Compound	Space group	Method	Formation energy from the elements [eV/atom]	expt.
RbClO<sub>3</sub>	R3m, no. 160	r²SCAN	-0.81	formation enthalpy = -93.8 kcal/mol (298 K)